Within r2SCAN+SOC, a (11-20)-oriented rhombohedral InGaAsSb surface in R3m, no. 160 (film 8.5 angstroms in thickness) (remark: doubtful: it includes the strain energy of another functional's geometry) is found to have an E_surf of 0.35 J/m².
Within revPBE+D3, a sheet of Ga4Te2SeS (remark: doubtful) is found to have an ionization energy of 4.66 eV.
A 2D form of 1T-hafnium disulphide (1-layer slab) was studied in PBE+D3(BJ), where its conduction band minimum below the vacuum level equals 5.12 eV.
Al2PSb in Pmn21 was studied in PW91, where its volume equals 25.0 A^3/atom.
a (11-20)-oriented wurtzite indium(III) nitride surface (film 7.1 angstroms in thickness) was studied in HSE, where its conduction band minimum below the vacuum level equals 4.61 eV. Experiment gives InN (P63mc) an electron affinity of 5.8 eV (approximate).
A Cd dopant on a Ca site (Cd_Ca) in hexagonal Ca-Pd compound CaPd5 in P6/mmm, no. 191 (1 out of 6) was studied in r2SCAN+SOC (remark: doubtful: it includes the strain energy of another functional's geometry), where its substitution energy equals 2.28 eV.
A 2D form of rhombohedral PdPtAsI in R3m, no. 160 (2-layer) was studied in optB88-vdW (remark: doubtful), where its work function equals 4.92 eV.
Within GGA-PBE, a neutral interstitial Li atom (Li_i) in rhombohedral manganese monoxide (MnO) in R-3m, no. 166 (in the oxygen-rich limit, using a cell of 28 atoms) is found to have an E_form of 1.71 eV.
a (11-20)-oriented rhombohedral Al2CTe surface in R3m, no. 160 (film 9.1 angstroms in thickness) was studied in WC (remark: doubtful: it includes the strain energy of another functional's geometry), where its E_surf equals 0.58 J/m².
A sheet of LaZrBr2 in R3m (2 layers) was studied in PBE+D3(BJ), where its cleavage energy Ecl equals 0.34 J/m².
rhombohedral Co3PdGeSi3 in R3, no. 146 was studied in PET-OMat-S (machine-learned potential), where its E_f equals -0.41 eV per atom.
Within HSE06@PBE, the (11-20) surface of MgZnO2 in R-3m (9.0 Å film) is found to have a calculated bandgap energy of 2.86 eV. In experiments on Mg0.5Zn0.5O (alloy), the band gap is 4.5 eV (film, metastable solid solution).